Relaxed structures from a DFT study of one NO molecule in amorphous SiO2 of low density

They can include metastable forms, forms that only their symmetry keeps from distorting, and reference structures, such as a clean host or a free molecule. Many lattices were held, and may come from another functional. Learned potentials proposed many of the starting structures, and made any amorphous part.

A cell of the film with one added NO (1 N, 73 O and 36 Si atoms, net moment 1 μB), relaxed in r2SCAN+rVV10:
110
Lattice="12.318 -0.1508 -0.2036 -0.1481 12.188 0.2682 -0.2065 0.2695 12.4608" pbc="T T T"
O 3.627 2.745 0.315
O 5.885 11.69 0.345
Si 11.783 1.925 0.436
O 5.231 9.145 0.446
O 9.275 11.203 0.497
Si 12.056 7.129 0.592
O 1.068 2.345 0.737
O 3.426 11.033 0.822
O 6.126 2.001 0.865
Si 5.063 3.229 0.883
O 10.887 3.182 0.852
Si 10.453 4.71 1.009
O 11.82 5.589 1.036
Si 10.804 11.346 1.043
Si 4.263 7.99 1.05
O 11.298 0.653 1.336
O 5.147 6.964 1.891
O 0.009 8.119 2.122
O 3.214 8.741 2.051
Si 2.845 10.326 2.155
O 11.047 10.252 2.203
O 1.248 10.48 2.167
O 4.933 3.723 2.4
O 9.594 4.856 2.359
O 7.545 6.535 2.843
Si 0.067 9.569 2.789
Si 6.006 6.89 3.247
Si 8.418 5.256 3.361
O 7.372 4.014 3.543
O 3.422 11 3.504
Si 5.751 4.09 3.74
O 5.428 5.639 4.126
O 5.916 8.263 4.103
O 0.346 9.272 4.344
O 3.545 1.018 4.67
O 9.113 5.693 4.756
O 5.278 3.073 4.879
Si 3.099 11.622 4.965
O 1.554 11.317 5.415
O 9.973 8.106 5.585
Si 4.302 2.06 5.652
Si 6.349 8.518 5.656
Si 0.971 9.821 5.728
Si 8.981 6.831 5.876
O 7.074 9.954 5.86
O 7.438 7.36 5.999
O 4.036 10.865 6.062
O 2.26 8.971 6.289
O 3.198 2.935 6.461
O 9.596 10.573 6.462
O 7.687 0.143 6.647
O 5.214 1.161 6.627
O 8.178 3.378 6.554
O 4.982 8.479 6.559
O 12.05 9.611 6.563
Si 10.483 9.222 6.675
N 7.323 4.138 6.762
Si 3.724 9.476 6.857
Si 8.045 10.781 6.869
O 9.456 6.209 7.31
Si 6.42 0.644 7.539
Si 2.903 3.028 8.045
O 10.19 8.563 8.138
O 7.921 10.207 8.386
O 1.88 1.852 8.46
O 2.267 4.446 8.536
O 3.613 9.706 8.451
O 6.796 1.849 8.564
Si 9.401 7.208 8.59
O 5.794 11.566 8.734
O 4.32 2.794 8.777
O 7.808 7.391 8.864
Si 5.732 2.616 9.514
Si 6.77 10.498 9.488
Si 1.597 0.806 9.649
O 2.177 11.611 9.553
O 0.013 0.456 9.664
Si 3.064 10.308 9.845
O 6.134 9.075 9.919
O 6.316 4.049 9.999
O 10.035 6.686 9.981
Si 2.386 5.024 10.054
O 1.883 6.55 10.202
Si 6.972 7.725 10.205
O 3.933 5.005 10.43
O 9.618 12.283 10.477
O 5.935 6.592 10.626
O 2.199 9.154 10.58
Si 11.293 0.365 10.671
O 5.404 1.717 10.821
Si 5.449 5.102 10.894
O 4.226 10.822 10.858
O 7.387 11.073 10.857
O 2.054 1.445 11.083
O 1.622 4.046 11.103
O 11.302 1.851 11.332
Si 2.041 7.725 11.309
O 8.08 7.811 11.395
Si 9.471 6.986 11.486
Si 8.439 12.052 11.572
O 7.826 1.24 11.721
Si 2 2.769 12.045
Si 6.257 1.263 12.119
O 11.51 11.481 12.135
O 9.336 5.551 12.242
O 0.733 7.724 12.224
O 3.308 7.474 12.306
O 10.498 7.914 12.317
Si 4.549 10.89 12.435
O 5.493 4.699 12.456
